bare W(110) versus amorphous Si3N4 with 4.3 NH2 and 4.3 NH per nm², initial uptake of MoCl5 after the inhibitor 2,2,6,6-tetramethyl-3,5-heptanedione (enol) (100 Pa; a layer with a one-molecule gap in each cell wherever it stays), precursor at 10 Pa by transition-state theory on rev-vdW-DF2//r2SCAN+rVV10 (no better than guessing on published processes) (remark: this method missed its lab check on sticking probabilities; first steps on ideal surfaces, not a film's selectivity; one patch of a glass that a learned potential made; the limits are for a further step that takes 1 s or no time; the slab has a lower form; this approach missed its lab check on selectivity; uptake on Si3N4 may be too high; uptake on W(110) may be too high) → lower bound on the base-10 logarithm of the uptake rate on W(110) relative to Si₃N₄ at 550 °C 0.4, upper limit of log10 of the uptake rate on W(110) over that on Si₃N₄ at 550 °C 1.4